Q: What does r2SCAN give for monoclinic Hf2 N6 Sc3 Zr1 (#12)?
A: The CIELAB lightness is 85, the CIELAB a* is 2, the yellowness (b*) is 92 and the chroma C* is 92.

Task: estimate the r2SCAN result for orthorhombic Ga1 Ge1 N1 Sc4 (#63).
Answer: magnitude of the Ge quadrupole coupling constant 20.4 MHz, highest-frequency Ge NQR line 3.40 MHz, EFG V_zz (N) 3.01 ×10²¹ V/m², EFG asymmetry parameter η at the N site 0.00, magnitude of the N quadrupole coupling constant 1.49 MHz and highest-frequency N NQR line 1.12 MHz

Task: estimate the r2SCAN result for rhombohedral Ba3 Ir1 Mg1 O6 (#167).
Answer: mean Bader atomic volume of barium 22.6 Å^3, mean Bader atomic volume of magnesium 5.2 Å^3, mean Bader atomic volume of iridium 12.1 Å^3 and mean Bader atomic volume of oxygen 14.0 Å^3

Q: What does r2SCAN give for tetragonal Au2 Mg1 Pd5 (#139)?
A: The imaginary part of the dielectric constant due to interband transitions at 3 eV is 11 and the imaginary part of the dielectric constant due to interband transitions at 5 eV is 5.0.

Q: What does HSE06 give for ZrP2O7 (P21/c)?
A: The computed band gap is 6.34 eV.

Task: estimate the HSE06 result for monoclinic Hg1 I6 Pa1 (#12).
Answer: computed smallest direct band-gap energy E_g,dir 1.63 eV

Task: estimate the r2SCAN result for C14 Laves phase TbTc₂.
Answer: real part of the dielectric constant at a wavelength of 633 nm -7.4 and imaginary part of the dielectric constant at a wavelength of 633 nm 30

Q: What does r2SCAN give for Ca2Rh2Sb (C2/c)?
A: The total DOS at the Fermi energy calculated with SOC is 0.26 per eV per atom.

Task: estimate the r2SCAN result for monoclinic Ag1 Ca1 O6 Se2 (#15).
Answer: shear modulus G 20.8 GPa, tensile modulus 55.0 GPa, Poisson ratio 0.32, density 4.39 g/cm³, bulk modulus B 47.2 GPa and universal anisotropic index 1.8

Task: estimate the r2SCAN+rVV10 result for cubic Bi2 Mn1 S4 (#227).
Answer: magnetic moment per atom 0.00 Bohr magnetons per atom

Task: estimate the r2SCAN result for tetragonal Cu4 Ga3 La2 Sn1 (#115).
Answer: Ga 4s PDOS per atom integrated over occupied states 1.3, gallium 4s band centre (filled states only, Fermi level at zero) -6.28 eV, Ga 4p PDOS per atom integrated over occupied states 2.5, gallium 4p band centre (filled states only, Fermi level at zero) -2.37 eV, Sn 5s PDOS per atom integrated over occupied states 1.3 and tin 5s band centre (filled states only, Fermi level at zero) -7.64 eV

Q: What does r2SCAN+U give for orthorhombic cerium pentaphosphate (CeP₅O₁₄) (#53)?
A: The m*_DOS (electrons) is 27 m₀, the effective density of states in the conduction band at 300 K is 3.6e+21 cm⁻³, the energy offset of the next same-spin conduction band is 0.00 eV, the separation between the spin-up and spin-down conduction band minima is 0.87 eV, the valence band DOS mass is 26 m₀ and the effective valence band density of states (300 K) is 3.3e+21 cm⁻³.